crystal, space group, method, remark, formation energy [eV per atom]
Al8 Hf1 Ti3, #8, PET-OMat-S (machine-learned potential), -, -0.43
Al1 B1 Ga1 P3, #8, PBEsol, -, -0.33
Fe4 Pt3, #146, AM05, doubtful: it includes the strain energy of another functional's geometry, -0.09
Li2 Pd1 Se2, #36, PBEsol, -, -0.84
PdSnS2Te, C2/m, r²SCAN, doubtful: it includes the strain energy of another functional's geometry, -0.38
Mo2 Ti2 V1, #166, PBEsol, -, -0.08
SrNiPdSi, P-6m2, HSE06, doubtful: it includes the strain energy of another functional's geometry, -0.63
La4 Ni3 O10 Zn1, #2, r²SCAN, -, -2.53